DFT results

HSE06 run on Ca and Sn co-doped wurtzite AlN (8.33% and 8.33% of cation sites, respectively), stress-free, one quasi-random Al40Ca4Sn4N48 cell (remark: the same calculation in r2SCAN+rVV10 missed its lab check) finished: kt2 (electromechanical coupling) = 7.4 %
HSE06 run on Zn and Hf co-doped wurtzite AlN (16.7% and 16.7% of cation sites, respectively), stress-free, one quasi-random Al32Zn8Hf8N48 cell (remark: the same calculation in r2SCAN+rVV10 missed its lab check) finished: kt2 (electromechanical coupling) = 13.1 %
GGA-PBEsol run on Be and Zr co-doped wurtzite GaN (16.7% and 16.7% of cation sites, respectively), stress-free, one quasi-random Ga32Be8Zr8N48 cell (remark: not checked against measurements) finished: kt2 (electromechanical coupling) = 9.6 %
GGA-PBEsol run on wurtzite GaN with 4.17% B on the cation sublattice, (0001) film at -1% biaxial strain, one quasi-random Ga46B2N48 cell (remark: not checked against measurements) finished: kt2 (electromechanical coupling) = 0.9 %
r2SCAN+rVV10 run on wurtzite GaN with 20.8% Sc on the cation sublattice, stress-free, one quasi-random Ga38Sc10N48 cell (remark: not checked against measurements) finished: kt2 (electromechanical coupling) = 5.3 %
r²SCAN run on Ca and Si co-doped wurtzite GaN (16.7% and 16.7% of cation sites, respectively), (0001) film at +2% biaxial strain, one quasi-random Ga32Ca8Si8N48 cell (remark: not checked against measurements) finished: kt2 (electromechanical coupling) = 3.4 %
GGA-PBEsol run on Zn and Si co-doped wurtzite GaN (8.33% and 8.33% of cation sites, respectively), (0001) film at -2% biaxial strain, one quasi-random Ga40Zn4Si4N48 cell (remark: not checked against measurements) finished: kt2 (electromechanical coupling) = 0.6 %
HSE06 run on wurtzite-phase GaN in which arsenic occupies 8.33% of the anion positions, stress-free, Ga48N44As4 cell (remark: not checked against measurements) finished: kt2 (electromechanical coupling) = 1.4 %
r2SCAN+rVV10 run on wurtzite ZnO with 8.33% Be on the cation sublattice, (0001) film at -1% biaxial strain, one quasi-random Zn44Be4O48 cell (remark: not checked against measurements) finished: kt2 (electromechanical coupling) = 6.0 %
GGA-PBEsol run on wurtzite ZnO with 16.7% Mg on the cation sublattice, (0001) film at 0% biaxial strain, one quasi-random Zn40Mg8O48 cell (remark: not checked against measurements) finished: kt2 (electromechanical coupling) = 8.7 %
LDA run on Mg and Si co-doped wurtzite Al₀.₆₇Sc₀.₃₃N (4.17% and 4.17% of cation sites, respectively), stress-free, one quasi-random Al28Sc16Si2Mg2N48 cell (remark: the same calculation in r2SCAN+rVV10 missed its lab check) finished: kt2 (electromechanical coupling) = 26.3 %
r2SCAN+rVV10 run on wurtzite AlN with Sr on 4.17% of the cation sites and Ge on 4.17% of the cation sites, stress-free, one quasi-random Al44Sr2Ge2N48 cell (remark: this method missed its lab check) finished: kt2 (electromechanical coupling) = 6.4 %
GGA-PBEsol run on Ca and Ta co-doped wurtzite AlN (33.3% and 16.7% of cation sites, respectively), stress-free, one quasi-random Al24Ca16Ta8N48 cell (remark: the same calculation in r2SCAN+rVV10 missed its lab check; functionals disagree widely) finished: kt2 (electromechanical coupling) = 25.4 %
GGA-PBEsol run on wurtzite ZnO with 25% Be on the cation sublattice, (0001) film at +2% biaxial strain, one quasi-random Zn36Be12O48 cell (remark: not checked against measurements) finished: kt2 (electromechanical coupling) = 9.3 %
r²SCAN run on Ca and Si co-doped wurtzite AlN (8.33% and 8.33% of cation sites, respectively), (0001) film at 0% biaxial strain, one quasi-random Al40Ca4Si4N48 cell (remark: the same calculation in r2SCAN+rVV10 missed its lab check) finished: kt2 (electromechanical coupling) = 6.8 %
GGA-PBEsol run on Li and B co-doped wurtzite ZnO (4.17% and 4.17% of cation sites, respectively), stress-free, one quasi-random Zn44Li2B2O48 cell (remark: not checked against measurements) finished: kt2 (electromechanical coupling) = 6.5 %